- α-cristobalite SiO2(101) with 4.9 single silanols per nm², band of the bend of OH bonded to Hf and Si (mixed with the Hf-O stretch of OH bonded to Hf; the lower in wavenumber of 2 such; one mode per cell) at the reacting site after the step Hf-O-H* + InMe3 → Hf-O-InMe2* + CH4 (earlier: HfCl4 binds at O-H and loses Cl as HCl, then H2O replaces the grafted group's Cl with OH, releasing HCl (three times)), 1.6 nm² cell: r²SCAN+rVV10 (remark: not checked against measurements; the product may have lower forms; less sure, as it couples to atoms that were held) infrared intensity I⊥ (per cell, field perpendicular to the surface plane) 20 km/mol